First-principles data

Within hybrid DFT (HSE06), the (010) surface of imiterite (Ag2HgS2) (space group P21/c) (15.7 Å film) is found to have a surface energy of 0.39 J/m2. Within hybrid DFT (HSE06), the rhombohedral IrF3 (11-20) surface (space group R-3c) (4.9 Å thick film) is found to have a surface energy of 1.25 J/m2. Within DFT-LDA, the hexagonal La3AgAl3Ge2 (10-10) surface (space group P-62m) (12.6 Å thick film) (remark: doubtful: it includes the strain energy of another functional's geometry) is found to have a surface energy of 1.10 J/m2. The (100) surface of Ca2GeP2 (space group Cmc21) (3.8 Å film) was studied in WC (remark: doubtful: it includes the strain energy of another functional's geometry), where its surface energy equals 0.71 J/m2. The (11-20) surface of BaNi3 (space group R-3m) (4.1 Å film) was studied in r2SCAN+rVV10, where its surface energy equals 1.42 J/m2. the orthorhombic TiSnSb (0 1 0) surface (space group Fddd) (12.1 Å thick film) was studied in HSE12 (remark: doubtful: it includes the strain energy of another functional's geometry), where its surface energy equals 1.05 J/m2. Within DFT-LDA, the monoclinic CaBiS2Br (1 0 0) surface (space group C2/m) (13.2 Å thick film) (remark: doubtful: it includes the strain energy of another functional's geometry) is found to have a surface energy of 0.42 J/m2. Within DFT (PBEsol), the ε-Ti2N (0 0 1) surface (6.0 Å thick film) is found to have a surface energy of 2.98 J/m2. Within PBEsol+D3, the orthorhombic Cs3NaTe4 (0 1 0) surface (space group Immm) (16.1 Å thick film) (remark: doubtful: it includes the strain energy of another functional's geometry) is found to have a surface energy of 0.40 J/m2. the tetragonal Hf3In4 (1 1 0) surface (space group P4/mbm) (14.3 Å thick film) was studied in DFT-LDA (remark: doubtful: it includes the strain energy of another functional's geometry), where its surface energy equals 1.27 J/m2. the monoclinic CsMgInAs2 (0 1 0) surface (space group C2/m) (4.4 Å thick film) was studied in DFT (r2SCAN), where its surface energy equals 0.43 J/m2. Within DFT-LDA, the (100) surface of MgGa5 (space group C2/m) (9.1 Å film) (remark: doubtful: it includes the strain energy of another functional's geometry) is found to have a surface energy of 0.71 J/m2. the hexagonal CaYPt4In2 (11-20) surface (space group P-6m2) (6.8 Å thick film) was studied in hybrid DFT (HSE06) (remark: doubtful: it includes the strain energy of another functional's geometry), where its surface energy equals 1.15 J/m2. Within DFT (r2SCAN), the tetragonal Y4ScCu5 (1 1 0) surface (space group P4/mmm) (9.6 Å thick film) is found to have a surface energy of 1.19 J/m2. Within BLYP, the tetragonal Ti2Co (1 1 0) surface (space group I4/mmm) (10.4 Å thick film) (remark: doubtful: it includes the strain energy of another functional's geometry) is found to have a surface energy of 1.64 J/m2. Within DFT (r2SCAN), the (010) surface of KCl2 (space group C2/m) (8.6 Å film) is found to have a surface energy of 0.31 J/m2.